{"formula": "UPtSn", "sg": "P-62m", "case": "+1.5% [1-100] uniaxial strain", "xc": "HISS", "calculated bandgap [eV]": 0.00}